Formula; Space group; System; Functional; Remark; Voronoi atomic spin population ρ [electrons]
hafnon (hafnium silicate); -; P_{Si}–P_{Si}, charge -1, spin 1/2, about C1 symmetry, nucleus: Si with 4 O at 1.61 to 1.63 Å, 5.48 Å from the atom with the most spin; PBEsol on HSE06 geometries; this charge is never the stable one; 0.001
wurtzite AlN; P63mc; Ga on Al's site next to Li on Al's site, charge 0, spin 1, about Cs symmetry, nucleus: Al with 4 N at 1.86 to 1.89 Å, 1.89 Å from the atom with the most spin, mean of 2 alike; PBEsol on HSE06 geometries; -; 0.001
4H-silicon carbide; P6_3mc; Sc_{Si}–O_{C}, 4H polytype, charge 0, spin 1/2, on the hexagonal site of C and the quasi-cubic site of Si, about C1 symmetry, nucleus: Si with 4 C at 1.83 to 1.90 Å, 3.06 Å from the atom with the most spin; DD-PBE0 on HSE06 geometries; -; 0.011
zinc-blende SiGe; F-43m; Fe_{Si} center, an ordered alloy, charge -1, spin 5/2, about Td symmetry, nucleus: Si with 4 Ge at 2.39 to 2.40 Å, 3.93 Å from the atom with the most spin, mean of 12 alike; DD-PBE0 on HSE06 geometries; the ground state is unsure; 0.033